Formula, Case, Functional, Remark, Electron barrier (interface that the polarization points away from) [eV], Electron barrier (interface that the polarization points toward) [eV], Hole barrier (interface that the polarization points away from) [eV], Hole barrier (interface that the polarization points toward) [eV]
tetragonal (P4mm) BaTiO3(001) sandwiched between SrO-terminated SrVO3(001) electrodes under short-circuit conditions, "single-domain TiO2-terminated slab, 17 cation layers thick, cubic perovskite SrVO3 constrained to the slab's in-plane lattice, abrupt contacts", PBEsol with a finer k-mesh on r2SCAN+rVV10 geometries, "the same calculation in HSE06 missed its lab check; sensitive to spin; carriers spilled into the film in r2SCAN+rVV10, so barriers and fields reflect a pinned band edge, not the interface", 0.30, -0.19, 1.51, 2.00
short-circuited Pt(001)/PbTiO3(001)/Pt(001) capacitor with a tetragonal P4mm film, "17 cation planes thick, ending in PbO, fcc Pt strained to fit the film, abrupt single-domain model", HSE06 band edges on the r2SCAN+rVV10 line-up, this method missed its lab check, 1.78, 1.38, 1.16, 1.56
(001)-oriented polar orthorhombic Hf0.5Zr0.5O2 (space group Pca2_1) between short-circuited (110)-oriented molybdenum electrodes, "8 cation layers, chemically ordered alloy, -1% biaxial epitaxial strain, body-centered cubic Mo strained into lattice match with the film, sharp-interface monodomain model, P relative to Fm-3m fluorite", r2SCAN+rVV10, the same calculation in HSE06 missed its lab check, 1.92, 1.91, 2.71, 2.72
"shorted Al0.67Sc0.33N thin-film capacitor (wurtzite structure, (0001) orientation) with WN(0001) electrodes terminated by nitrogen", "8 cation layers thick, ordered alloy with zigzag minority-cation chains, NiAs-type WN strained to match the film, abrupt interfaces, single domain", r2SCAN+rVV10, "the same calculation in HSE06 missed its lab check; an electrode reconstructed; a band edge is near the Fermi level in r2SCAN+rVV10, so carriers may spill into the film", 2.69, 3.08, 0.65, 0.26
zero-bias junction of FE Hf0.5Zr0.5O2(001) (Pca2_1) with N-terminated WN(0001) on both sides, "8 cation planes in the ordered alloy film, lattice mismatch taken up by straining the NiAs-type WN, sharp-interface monodomain model, polarization relative to the cubic fluorite parent", RPBE on r2SCAN+rVV10 geometries, the same calculation in HSE06 missed its lab check; the electrode is strained by up to 7.2%; the relaxation didn't fully converge; an electrode reconstructed, 1.17, 2.56, 3.02, 1.64
zero-bias junction of FE Hf0.5Zr0.5O2(001) (Pca2_1) with Ti-terminated TiN(111) on both sides, "8 cation planes thick, ordered alloy, rock-salt TiN strained to fit the film, abrupt single-domain model, polarization counted from cubic fluorite, with 1/6 O removed for each outermost cation at its top interface, polarized toward the top interface", r2SCAN+rVV10, "the same calculation in HSE06 missed its lab check; a band edge is near the Fermi level in r2SCAN+rVV10, so carriers may spill into the film", 0.85, 0.29, 3.74, 4.30
"w-AlN(0001) capacitor (Al(111) electrodes, shorted, V = 0)", "tFE = 6 cation layers, Al (FCC) strained to match the FE, single domain, abrupt metal/FE interfaces", PBEsol with a finer k-mesh on r2SCAN+rVV10 geometries, the same calculation in HSE06 missed its lab check; the film is so thin that its interfaces distort its middle; an electrode reconstructed, 1.84, 1.93, 2.38, 2.29
short-circuited Rh(001)/BaTiO3(001)/Rh(001) capacitor with a tetragonal P4mm film, "17 cation planes thick, ending in TiO2, fcc Rh strained to fit the film, abrupt single-domain model", spin-polarized r2SCAN+rVV10 on geometries relaxed without spin, "the same calculation in HSE06 missed its lab check; carriers spilled into the film in r2SCAN+rVV10, so barriers and fields reflect a pinned band edge, not the interface", 0.34, -0.30, 1.87, 2.51